Formula & Symmetry & Case & Functional & Remark & Result \\
\hline
amorphous In-Ga-Zn oxide (In:Ga:Zn = 4:1:1) & - & O atom (bonded to 2 In and 1 Ga at 1.79 to 2.10 Å), defect-free, quenched sample 2 & r2SCAN meta-GGA & such values missed their lab check; a learned potential made the glass & nuclear quadrupole coupling constant C_Q of ¹⁷O 5.38 MHz; quadrupole asymmetry parameter η 0.41 \\
uncovered (110) face of tungsten & - & C atom (in C8H23N4Zr; bonded to 3 H and N; one of 7 alike) of reacted Zr(NMe2)4 (split into C8H23N4Zr (on W) and H (on W)), adsorbate coverage of 0.88 per nm² & r2SCAN on r2SCAN+rVV10 geometries & other products may be lower & ground-state Bader charge of C 0.29 e; Bader charge on C in the core-hole state, including the charge of the hole -0.82 e; Bader electron gain ΔN of the adsorbate in response to core ionization (overestimates the transferred charge) 0.60; spread of initial-state C 1s binding-energy shifts over like sites (maximum minus minimum) 0.56 eV \\
InGaZnO$_4$ in the amorphous phase & - & Zn atom (bonded to 4 O; 2.53 Å from the defect) at interstitial H (charge -1; as a hydroxyl; nearest metals Zn at 2.3 Å, Zn at 2.5 Å, Zn at 2.6 Å, In at 2.7 Å and Ga at 3.3 Å) & HSE06 on r2SCAN geometries & such values missed their lab check; a learned potential made the glass; it may ionize in a larger cell; metals trap two of the electrons, and in HSE06 such forms are almost never as stable as charge +1 & QCC C_Q for Zn-67 -15.5 MHz \\
Ti$_5$Si$_3$ (titanium silicide) & P6$_3$/mcm & Zn diffusing by the vacancy mechanism, replacing titanium, with a titanium-site vacancy as its partner & r2SCAN meta-GGA & not checked against measurements; activation energies built on it missed their lab check & migration energy along [001] 2.58 eV; upper bound on the barrier to 3D long-range migration, E$_m$ 2.87 eV \\
clean (110) facet of Mo & - & reaction MoOF4 → MoOF4* (between the inhibitors) at a full inhibitor layer of butanethiol (bound by BuSH → C4H9S* + ½ H2; 5.9 per nm²), less one molecule per cell,, supercell area 1.54 nm², p$_{gas}$ = 10 Pa & transition-state theory on r2SCAN+rVV10 & not checked against measurements; from a constrained structure, not a true saddle; other bonds change too; the adsorbed precursor is ionized, so this holds only at about one per cell; the inhibitors move aside, over an unknown barrier; the top may be a constrained point on the way into the layer; with estimated vibrations & base-10 logarithm of the per-site net rate in s⁻¹ at 250 °C, assuming no competing reactions 4.2; base-10 logarithm of the per-site net rate in s⁻¹ at 400 °C, assuming no competing reactions 4.2; base-10 logarithm of the per-site net rate in s⁻¹ at 550 °C, assuming no competing reactions 4.1 \\
O vacancy with added H near the interface of orthorhombic Hf0.5Zr0.5O2(100) on amorphous SiO2 & - & in o-Hf$_{0.5}$Zr$_{0.5}$O$_2$, 0.3 Å away from interface 1 & r2SCAN meta-GGA & one site in one model; not checked against measurements & binding energy of H relative to a free H atom (positive if bound), charge state +1 before and after binding 3.61 eV; binding energy of H relative to a free H atom (positive if bound), charge state 0 before and after binding 1.72 eV \\
(0001) face of low quartz (α-SiO$_2$), terminated by geminal silanols at 9.7 per nm² & - & C atom (bonded to 3 H and Al; one of 2 alike) of intact adsorbed AlMe2Cl, adsorbate coverage of 0.70 per nm² & r2SCAN on r2SCAN+rVV10 geometries & - & ground-state Bader charge of C -0.73 e; Bader charge on C in the core-hole state, including the charge of the hole -1.37 e; Bader electron gain ΔN of the adsorbate in response to core ionization (overestimates the transferred charge) 0.06; spread of initial-state C 1s binding-energy shifts over like sites (maximum minus minimum) 0.17 eV \\
β-Si$_3$N$_4$ & - & Si-vacancy pair (Si$_\text{N}$–V$_\text{N}$), at N sites with 3 Si neighbors (average 1.73 Å) and 3 Si neighbors (average 1.74 Å), spin moment 1 μB in the +1 charge state and 0 μB in the 0 charge state, with the +1 charge state in a metastable structure & r2SCAN meta-GGA & - & offset ΔQ of the potential energy curve minima for charge states +1 and 0 1.66 amu^½ Å; max. atomic displacement, +1/0 0.16 Å \\
outward diffusion of F at the Si-terminated C54-TiSi2(111) surface & - & axes a < b < c, the most weakly bound atom of an adsorbed layer of 10.3 F atoms/nm² (7 per cell), with the others left on the surface, from its most stable site 2.15 to 4.3 Å deep to that up to 2.15 Å deep & rev-vdW-DF2 & not checked against measurements; the clean surface is partly reconstructed; the layer reconstructs the surface, and other reconstructions may be lower; metastable, as a structure with a displaced host atom lies lower; the saddle leads to a state with a displaced host atom & overall barrier height excluding zero-point energy 0.16 eV; shift in activation energy due to zero-point vibrations -0.02 eV; attempt frequency at 300 °C 6.3e+12 s⁻¹ \\
V + Au system (two neutral atoms in free space) & - & lowest state found, head-on (180° c.m. scattering), c.m. energies & scalar-relativistic LDA & not checked against measurements & closest-approach distance at 1000 eV 0.643 Å; closest-approach distance at 3000 eV 0.4607 Å \\
amorphous multicomponent oxide with In, Ga and Zn cations in a mole ratio of 2:1:2 & - & O atom (bonded to 2 In, 1 Ga and 1 Zn; to 1 In, 1 Ga and 2 Zn without the defect; 3.28 Å from the defect) at interstitial H (charge -1; as a hydroxyl; nearest metals Ga at 2.4 Å, Zn at 2.4 Å, Zn at 2.6 Å, Zn at 2.7 Å and Zn at 2.9 Å) & r2SCAN meta-GGA & not checked against measurements; a learned potential made the glass; metals trap two of the electrons, and in HSE06 such forms are almost never as stable as charge +1; includes a lasting rearrangement of the glass; without the cell's charged background, about 0.2 eV higher per unit of positive charge; with the core hole its sign may differ & initial-state chemical shift of the O 1s binding energy from its mean in the defect-free film -0.20 eV; initial-state O 1s core-level binding energy shift relative to the same atom in the defect-free structure -0.56 eV \\
Si0.5Ge0.5(100)-(2×1), with one H on each dimer atom & - & etch step (*Ge)(*GeH)(*Si)SiH + H2O(g) + H2O(g) → (*Ge)(*GeH)(*Si)Si(OH) + H2(g) + H2O(g) (H2O replacing H, with a second H2O as the proton's relay), at a site where one Si atom starts bonded to H at 1.49, Si at 2.36, Ge at 2.40, Ge at 2.45 Å, 1.22 nm² cell & RPBE//r2SCAN+rVV10 & not checked against measurements; one random arrangement of the alloy & total co-adsorption energy of the two molecules in the initial state, negative for binding 0.11 eV; reaction energy from the separated reactants to the separated products -0.41 eV; energy of the adsorbed product state with respect to the separated reactants -0.32 eV; E$_{des}$ of both gaseous products -0.09 eV \\